DFT results

| Crystal | Space group | System | Theory | Remark | Result |
|---|---|---|---|---|---|
| zirconium at the coincidence-lattice interface of copper (111) with the aluminum-terminated (0001) face of α-phase Al2O3 | - | substituting on the most open Cu site, one solute atom per 0.72 nm², matched at 13:4 surface cells, rotated by 13.9°, Al2O3 strained by -4.2% and -4.2% | DFT (r2SCAN) | not checked against measurements; an idealized interface, with no sites tried inside the Al2O3; the cell's two interfaces act on each other across the thin layer; the solute relaxes over 1 Å off that site | energy change on moving the solute from a substitutional site in bulk Cu to the segregation site -2.46 eV |
| quartz (silica) | P3_221, trigonal | substitutional carbon impurity at the silicon site complexed with a substitutional aluminum impurity at the silicon site, net spin 2 μB at charge +1 and 1 μB at charge 0 | hybrid DFT (HSE06) | such values missed their lab check | effective phonon energy ħΩ in charge state +1, along the +1/0 configuration coordinate 34 meV; E_rel (q = 0, from the q = +1 geometry) 1.33 eV; Huang–Rhys factor for lattice relaxation after the charge-state change +1 → 0, evaluated in charge state 0 25; effective phonon energy ħΩ in charge state 0, along the +1/0 configuration coordinate 46 meV; emission linewidth at 0 K for electron capture by the +1 charge state 0.71 eV |
| reaction Ir(MeCp)(cod)* + O* → Ir(cyclo[CCH2CH2CHCHCH2CH2CH])(MeCp)* + OH* on Ir(100) | - | cod: 1,5-cyclooctadiene | optB88-vdW//rev-vdW-DF2 | the same calculation in rev-vdW-DF2 missed its lab check; a lower path, on which other bonds change too, may exist | activation barrier with respect to the separately adsorbed reactants 0.64 eV |
| titanium monosilicide | Pnma, orthorhombic | substitutional magnesium impurity at the silicon site | RPBE on r2SCAN geometries | not checked against measurements | defect formation energy of dissolved Mg, chemical potentials fixed by bulk Mg and bulk Si 2.54 eV |
| vanadium nitride | P-6m2, hexagonal | Be in solid solution, rich limits set by the pure elements or spontaneous vacancies, ignoring other compounds | optB86b-vdW on r2SCAN geometries | the same calculation in r2SCAN missed its lab check; a structure wasn't relaxed in its final electronic state; this route is in doubt | activation energy for V-vacancy-mediated diffusion at equilibrium under V-rich conditions, referenced to the most stable site 7.80 eV; equilibrium activation energy Q for diffusion via N vacancies in the V-rich limit, measured from its lowest-energy site 5.09 eV; equilibrium activation energy Q for diffusion via V vacancies in the N-rich limit, measured from its lowest-energy site 3.46 eV; activation energy for N-vacancy-mediated diffusion at equilibrium under N-rich conditions, referenced to the most stable site 11.69 eV |
| clean molybdenum (110) surface | - | ordered monolayer of the carboxylic acid C12H22O2 (R-COOH → RCOO* + ½ H2, R = undec-10-enyl), 3.58 molecules per nm², 1 per cell | rev-vdW-DF2 | this kind of calculation missed its lab check; such tilts were far too large; a carboxylate has bent over, and binds through its carbon too | polar angle of the tail axis measured from the substrate normal 52 degrees |
| wurtzite GaN | P63mc | Cd on Ga's site next to interstitial F, charge -1, C1 but nearly Cs symmetry, local vibrational mode: the 3rd highest of 8, mostly of atoms other than the defect's F | HSE06 at r2SCAN's lattice | may lie within the host's longitudinal optical band | wave number within the harmonic approximation 756 cm-1 |
| amorphous-phase HfOF2 | - | ligand transfer F* + AlCl(CH3)2 → Cl* + AlF(CH3)2, which hands Cl to a top Hf atom (originally bonded to 6 F), 1.39 nm² cell | HSE06-D3(BJ)//r2SCAN+rVV10 | r2SCAN+rVV10 missed its lab check on barriers; a lower path may exist; one site of one small amorphous model; the barrier may be largely the molecule's release from another site | energy barrier from the adsorbed state 1.05 eV; E_TS − E_separated reactants -0.96 eV; E_TS − E_products(ads) 1.09 eV; highest overall barrier between any state and a later state, with the desorption step counted 2.07 eV |
| Sn-substituted AlN (P63mc, Al-site dopant fraction 6.25%, dopant concentration 3.0×10²¹ cm⁻³) | - | periodic array of neutral dopants, at the undoped r2SCAN lattice, no spin-orbit coupling | DFT (r2SCAN) | not checked against measurements; its carriers are neither clearly free nor bound | CB velocity ratio (doped/undoped, corrected for zone folding, at the E_F expected for 1 e⁻ per dopant) 0.99; spectral weight retained by the unfolded CB at the energy that one electron per dopant would fill it to 66 %; Sn contribution to the conduction band at the energy reached by filling it with one electron per dopant 35 %; projected weight of the undoped conduction band on the atom to be replaced, at the level one electron per dopant would reach 5.7 % |
| (Be, Zr)-codoped GaN in the rocksalt structure (4.17% and 4.17% of cation sites, respectively) | - | stress-free, one quasi-random Ga44Be2Zr2N48 cell | r2SCAN+rVV10 | - | volume per cation site 18.94 Å3 |
| clean copper (110) surface | - | ordered monolayer of the thiol C12H26S (R-SH → RS* + ½ H2, R = dodecyl), 3.72 molecules per nm², 1 per cell | r2SCAN+rVV10 on rev-vdW-DF2 geometries | this kind of calculation missed its lab check; without the metal adatoms that real thiolates bind; such changes were mostly too negative; a thicker slab binds a little more weakly | WF shift vs. uncoated substrate -0.76 eV |
| AlN | P63mc | Cd on Al's site at the threading edge (a-type) dislocation, Burgers vector 1/3⟨11-20⟩, line along [0001], glide plane (1-100), core structure: 4 ring, one defect per 10.0 Å of line | DFT (r2SCAN) | not checked against measurements | core-site defect level (0/-1) above bulk E_v 0.92 eV; charge transition level ε(0/-1) in the bulk, relative to the VBM 0.66 eV |